First-principles data

AgZnNbO4 [C2], C2 order by MACE-MPA-0 (machine-learned potential) -> transverse elastic wave velocity in the polycrystal 2.334 km s⁻¹, elastic-constant Debye temperature T_D 326.8 K
ZnCu2Br2I2 [P1] by HSE06 -> transverse elastic wave velocity in the polycrystal 1.480 km s⁻¹, elastic-constant Debye temperature T_D 158.8 K
Sn2PtCo2Pd [P3m1] by PBEsol -> transverse elastic wave velocity in the polycrystal 1.641 km s⁻¹, elastic-constant Debye temperature T_D 223.8 K
Ag by PBEsol -> transverse elastic wave velocity in the polycrystal 1.809 km s⁻¹, elastic-constant Debye temperature T_D 237.6 K [observed: transverse speed of sound = 1.61 km/s (298 K), Debye temperature = 215 K (fcc)]
Ga2ZnRh2La3 [Imm2] by PET-OMat-S (machine-learned potential) -> transverse elastic wave velocity in the polycrystal 1.367 km s⁻¹, elastic-constant Debye temperature T_D 160.2 K
Li2Ga2S3Te [C2] by PBEsol -> transverse elastic wave velocity in the polycrystal 2.305 km s⁻¹, elastic-constant Debye temperature T_D 274.5 K
Fe2MnSiGe [Pm] by PET-OMat-S (machine-learned potential) -> transverse elastic wave velocity in the polycrystal 3.247 km s⁻¹, elastic-constant Debye temperature T_D 460.7 K
B2SbAs [P-4m2] by r²SCAN -> transverse elastic wave velocity in the polycrystal 4.350 km s⁻¹, elastic-constant Debye temperature T_D 566.1 K
PtSiGe [I-4] by MACE-MPA-0 (machine-learned potential) -> transverse elastic wave velocity in the polycrystal 1.783 km s⁻¹, elastic-constant Debye temperature T_D 231.2 K
Al3In2AsP4 [R3m] by r²SCAN -> transverse elastic wave velocity in the polycrystal 3.370 km s⁻¹, elastic-constant Debye temperature T_D 392.8 K
NaHSe [P4/nmm] by BEEF-vdW (remark: doubtful: it relaxed to a cell whose proportions differ from the given one's by over 8%) -> transverse elastic wave velocity in the polycrystal 1.485 km s⁻¹, elastic-constant Debye temperature T_D 166.7 K
ScLiAlSn [Pmmm], on the lattice of ScAgAlSn by PBEsol -> transverse elastic wave velocity in the polycrystal 3.377 km s⁻¹, elastic-constant Debye temperature T_D 416.0 K
Cu3FeHf4 [P4/mmm] by r²SCAN -> transverse elastic wave velocity in the polycrystal 2.038 km s⁻¹, elastic-constant Debye temperature T_D 267.6 K
Ga5P2AsSb2 [Imm2] by PBEsol -> transverse elastic wave velocity in the polycrystal 2.792 km s⁻¹, elastic-constant Debye temperature T_D 320.8 K
CoLiNaS2 [Cm] by r²SCAN -> transverse elastic wave velocity in the polycrystal 3.123 km s⁻¹, elastic-constant Debye temperature T_D 396.2 K
ZnFe5Mn2 [I4/mmm] by PBEsol (remark: doubtful) -> transverse elastic wave velocity in the polycrystal 3.477 km s⁻¹, elastic-constant Debye temperature T_D 520.5 K
Co2RhSc3 [I4/mmm], ordering with I4/mmm symmetry, 67% of pairs unlike by PET-OMat-S (machine-learned potential) -> transverse elastic wave velocity in the polycrystal 2.961 km s⁻¹, elastic-constant Debye temperature T_D 392.5 K
Bi2ZnNi9 [P4/mmm], fixed Ni9ZnSb2 cell by r²SCAN -> transverse elastic wave velocity in the polycrystal 2.687 km s⁻¹, elastic-constant Debye temperature T_D 391.4 K
SrFeRuO6 [P-31m] by SevenNet-0 (machine-learned potential) -> transverse elastic wave velocity in the polycrystal 2.038 km s⁻¹, elastic-constant Debye temperature T_D 285.1 K
AgLa3O6 [P2/m] by r²SCAN -> transverse elastic wave velocity in the polycrystal 2.227 km s⁻¹, elastic-constant Debye temperature T_D 300.4 K
PbCu2BeSe4 [Aem2] by MACE-MPA-0 (machine-learned potential) -> transverse elastic wave velocity in the polycrystal 1.703 km s⁻¹, elastic-constant Debye temperature T_D 200.8 K
TiSc2N3 [Cmcm] by PBEsol -> transverse elastic wave velocity in the polycrystal 6.221 km s⁻¹, elastic-constant Debye temperature T_D 935.6 K
Co2TiZr [P4/mmm], ordering with P4/mmm symmetry, 67% of pairs unlike by PET-OMat-S (machine-learned potential) -> transverse elastic wave velocity in the polycrystal 2.661 km s⁻¹, elastic-constant Debye temperature T_D 361.6 K
Ni2PdTiGe2 [P4mm] by r²SCAN -> transverse elastic wave velocity in the polycrystal 2.564 km s⁻¹, elastic-constant Debye temperature T_D 357.0 K